Computed values

When vanadium replacing hafnium in monoclinic HfO₂ (total spin moment of 1 μB in the 0 charge state and 2 μB in the -1 charge state) is calculated with r2SCAN (remark: the host also self-traps holes; from an extrapolated curve; such barriers missed their lab check, and real ones can be far lower), the classical hole capture barrier at charge -1 from the configuration coordinate diagram is 0.39 eV.

We ran r2SCAN on silver replacing gallium (AgGa) in monoclinic Ga₂O₃ (6-fold O-coordinated Ga site, mean distance 2.00 Å, total magnetic moment 0 μB for q = +2 and 1 μB for q = +1) (remark: one charge would lose its carrier to a band; the host also self-traps holes; such barriers missed their lab check, and real ones can be far lower) and found that its classical hole capture barrier at charge +1 from the configuration coordinate diagram is 0.25 eV.

We ran HISS on a hydrogen interstitial defect (Hᵢ) in sapphire (Al₂O₃) (total spin moment of 0 μB in the +1 charge state and 1 μB in the 0 charge state) (remark: one charge is never the lowest (negative U); one vibration describes it poorly; from an extrapolated curve; such barriers missed their lab check, and real ones can be far lower) and found that its classical electron capture barrier at charge +1 from the configuration coordinate diagram is 0.41 eV and its Marcus activation energy for electron capture by the defect in charge state +1 is 0.21 eV.

When a sodium interstitial defect (Naᵢ) in alpha-quartz SiO₂ (total magnetization (μB): 1 for q = 0, 0 for q = -1, metastable minimum for q = -1) is calculated with r2SCAN (remark: one charge is never the lowest (negative U); one vibration describes it poorly; such barriers missed their lab check, and real ones can be far lower), the classical electron capture barrier at charge 0 from the configuration coordinate diagram is 0.32 eV and the classical hole capture barrier at charge -1 from the configuration coordinate diagram is 2.16 eV.

We ran HSE06 on Zn on Ga's site next to interstitial H in InGaZnO4 (P2/m) (with its cations ordered, net spin 1 μB at charge +1 and 0 μB at charge 0) (remark: such barriers missed their lab check, and real ones can be far lower) and found that its classical electron capture barrier at charge +1 from the configuration coordinate diagram is 0.63 eV.

We ran HISS on S on O's site in monoclinic ZrO2 (P21/c) (on the O site with 3 Zr neighbours at a mean 2.09 Å, net spin 1 μB at charge +3 and 0 μB at charge +2, in a metastable form at charge +2) (remark: it has rearranged away from the named sites; one charge is never the lowest (negative U); the host also self-traps holes; such barriers missed their lab check, and real ones can be far lower) and found that its classical hole capture barrier at charge +2 from the configuration coordinate diagram is 0.03 eV and its hole capture barrier from Marcus theory (initial charge state +2) is 0.02 eV.

When palladium replacing gallium (PdGa) in hexagonal GaN (total spin moment of 3 μB in the 0 charge state and 2 μB in the -1 charge state) is calculated with DD-r2SCAN (remark: from an extrapolated curve; such barriers missed their lab check, and real ones can be far lower), the classical electron capture barrier at charge 0 from the configuration coordinate diagram is 0.45 eV.

When an indium monovacancy (VIn) in bixbyite In₂O₃ (6-fold O-coordinated In site, mean distance 2.19 Å, total magnetic moment 2 μB for q = +1 and 1 μB for q = 0) is calculated with HSE06 (remark: the same atoms are lower as another defect; the carrier changes its orbital on the way; such barriers missed their lab check, and real ones can be far lower), the classical electron capture barrier at charge +1 from the configuration coordinate diagram is 0.10 eV and the Marcus activation energy for electron capture by the defect in charge state +1 is 0.17 eV.

We ran HISS on a phosphorus monovacancy (VP) in cubic InP (F4̄3m, no. 216) (total spin moment of 1 μB in the 0 charge state and 0 μB in the -1 charge state) (remark: one charge is never the lowest (negative U); from an extrapolated curve; such barriers missed their lab check, and real ones can be far lower) and found that its classical hole capture barrier at charge -1 from the configuration coordinate diagram is 0.70 eV.

When rhenium replacing silicon (ReSi) in β-Si₃N₄ (total magnetization (μB): 1 for q = -4, 2 for q = -5, metastable minimum for q = -4) is calculated with HSE06 (remark: one charge is never the lowest (negative U); a lower electronic state was found; an unsure charge correction; such barriers missed their lab check, and real ones can be far lower), the classical electron capture barrier at charge -4 from the configuration coordinate diagram is 0.16 eV and the Marcus activation energy for electron capture by the defect in charge state -4 is 0.20 eV.

We ran r2SCAN on calcium replacing silicon (CaSi) in 4H-SiC (P6₃mc, no. 186) (k configuration on the Si sublattice, M(q = -1) = 1 μ_B, M(q = -2) = 0 μ_B) (remark: such barriers missed their lab check, and real ones can be far lower) and found that its classical electron capture barrier at charge -1 from the configuration coordinate diagram is 0.53 eV, its Marcus activation energy for electron capture by the defect in charge state -1 is 0.81 eV and its hole capture barrier from Marcus theory (initial charge state -2) is 0.70 eV.

We ran r2SCAN on a silicon monovacancy (VSi) in Si₂N₂O (Cmc2₁, no. 36) (total magnetization (μB): 0 for q = 0, 1 for q = -1, metastable minimum for q = 0) (remark: a lower electronic state was found; one charge is never the lowest (negative U); the carrier changes its orbital on the way; from an extrapolated curve; such barriers missed their lab check, and real ones can be far lower) and found that its classical hole capture barrier at charge -1 from the configuration coordinate diagram is 0.05 eV.

When Ta on Ge's site in diamond-cubic Ge (Fd-3m) (net spin 1 μB at charge 0 and 2 μB at charge -1) is calculated with DD-r2SCAN (remark: such barriers missed their lab check, and real ones can be far lower), the classical electron capture barrier at charge 0 from the configuration coordinate diagram is 1.59 eV, the Marcus activation energy for electron capture by the defect in charge state 0 is 1.57 eV and the hole capture barrier from Marcus theory (initial charge state -1) is 0.39 eV.

When the platinum–sodium complex (Pt_Si–Naᵢ) in diamond cubic Si (Fd3̄m, no. 227) (total spin moment of 1 μB in the +2 charge state and 0 μB in the +1 charge state) is calculated with DD-r2SCAN (remark: the spin is unsure; the pair isn't bound at some charges; the carrier changes its orbital on the way; such barriers missed their lab check, and real ones can be far lower), the classical hole capture barrier at charge +1 from the configuration coordinate diagram is 0.02 eV and the hole capture barrier from Marcus theory (initial charge state +1) is 0.02 eV.